First-principles data

3C-SiC (space group F-43m) doped with 1.5×10²¹ cm⁻³ Cd occupying 3.12% of the C sites (periodic array of neutral dopants, at the undoped r2SCAN lattice, no spin-orbit coupling) was studied in TASK on r2SCAN geometries (remark: not checked against measurements; its carriers are neither clearly free nor bound), where its theoretical E − E_VBM of the second-lowest majority-spin impurity band in the gap, band average equals 2.07 eV, its theoretical second-lowest majority-spin in-gap impurity band bottom above the VBM equals 1.94 eV, its theoretical E_top of the second-lowest majority-spin gap impurity band, referenced to EV equals 2.33 eV, its filling of the second-lowest majority-spin dopant-induced band in the gap equals 100 %, its localisation on Cd of the next-to-lowest majority-spin impurity band in the gap equals 30 % and its projection of the second-lowest majority-spin in-gap impurity band onto the atoms adjacent to Cd equals 26 %.
Mn-doped Si (Fd-3m, 7.7×10²⁰ cm⁻³, 1.56 at.% substitutional Mn) (periodic array of neutral dopants, at the undoped r2SCAN lattice, site symmetry -43m, no spin-orbit coupling) was studied in r²SCAN (remark: not checked against measurements; the valence band edge is ill-defined), where its theoretical E − E_VBM of the second-lowest majority-spin impurity band in the gap, band average equals 0.49 eV, its theoretical second-lowest majority-spin in-gap impurity band bottom above the VBM equals 0.34 eV, its theoretical E_top of the second-lowest majority-spin gap impurity band, referenced to EV equals 0.73 eV, its filling of the second-lowest majority-spin dopant-induced band in the gap equals 6 %, its localisation on Mn of the next-to-lowest majority-spin impurity band in the gap equals 27 % and its projection of the second-lowest majority-spin in-gap impurity band onto the atoms adjacent to Mn equals 26 %.
InGaZnO4 (R3m) containing 1.4×10²¹ cm⁻³ of Te_Ga defects (11.1% of Ga sites) (crystal with Ga and Zn in separate layers, periodic array of neutral dopants, at the undoped r2SCAN lattice, site symmetry m, no spin-orbit coupling) was studied in HSE06 on r2SCAN geometries (remark: not checked against measurements; another form is close in energy, and other methods may prefer it), where its theoretical E − E_VBM of the second-lowest majority-spin impurity band in the gap, band average equals 2.04 eV, its theoretical second-lowest majority-spin in-gap impurity band bottom above the VBM equals 2.00 eV, its theoretical E_top of the second-lowest majority-spin gap impurity band, referenced to EV equals 2.08 eV, its filling of the second-lowest majority-spin dopant-induced band in the gap equals 100 %, its localisation on Te of the next-to-lowest majority-spin impurity band in the gap equals 53 % and its projection of the second-lowest majority-spin in-gap impurity band onto the atoms adjacent to Te equals 30 %.
heavily thallium-doped 3C-SiC (F-43m) with 1.56% carbon-site substitution (7.6×10²⁰ cm⁻³) (periodic array of neutral dopants, at the undoped r2SCAN lattice, no spin-orbit coupling) was studied in TASK on r2SCAN geometries (remark: not checked against measurements), where its theoretical E − E_VBM of the second-lowest majority-spin impurity band in the gap, band average equals 1.67 eV, its theoretical second-lowest majority-spin in-gap impurity band bottom above the VBM equals 1.48 eV, its theoretical E_top of the second-lowest majority-spin gap impurity band, referenced to EV equals 1.86 eV, its filling of the second-lowest majority-spin dopant-induced band in the gap equals 100 %, its localisation on Tl of the next-to-lowest majority-spin impurity band in the gap equals 31 % and its projection of the second-lowest majority-spin in-gap impurity band onto the atoms adjacent to Tl equals 23 %.
Within LAK on r2SCAN geometries, Pmc21 MgZnO2 doped with 2.6×10^21 cm^-3 Nb on Zn sites (12.5% substitution) (ordered alloy, periodic array of neutral dopants, at the undoped r2SCAN lattice, site symmetry m, no spin-orbit coupling) (remark: not checked against measurements; the host is distorted throughout the cell; another form is close in energy, and other methods may prefer it) is found to have a theoretical E − E_VBM of the second-lowest majority-spin impurity band in the gap, band average of 3.17 eV, a theoretical second-lowest majority-spin in-gap impurity band bottom above the VBM of 3.14 eV, a theoretical E_top of the second-lowest majority-spin gap impurity band, referenced to EV of 3.19 eV, a filling of the second-lowest majority-spin dopant-induced band in the gap of 100 %, a localisation on Nb of the next-to-lowest majority-spin impurity band in the gap of 80 % and a projection of the second-lowest majority-spin in-gap impurity band onto the atoms adjacent to Nb of 12 %.
the P-4m2 phase of GaAlAs2 in which oxygen substitutes for 6.25% of the arsenic atoms (1.4×10²¹ dopants per cm³) (ordered alloy, periodic array of neutral dopants, at the undoped r2SCAN lattice, site symmetry mm2, no spin-orbit coupling) was studied in LAK on r2SCAN geometries (remark: not checked against measurements; another form is close in energy, and other methods may prefer it), where its theoretical E − E_VBM of the second-lowest majority-spin impurity band in the gap, band average equals 1.68 eV, its theoretical second-lowest majority-spin in-gap impurity band bottom above the VBM equals 1.50 eV, its theoretical E_top of the second-lowest majority-spin gap impurity band, referenced to EV equals 1.91 eV, its filling of the second-lowest majority-spin dopant-induced band in the gap equals 0.0 %, its localisation on O of the next-to-lowest majority-spin impurity band in the gap equals 4 % and its projection of the second-lowest majority-spin in-gap impurity band onto the atoms adjacent to O equals 49 %.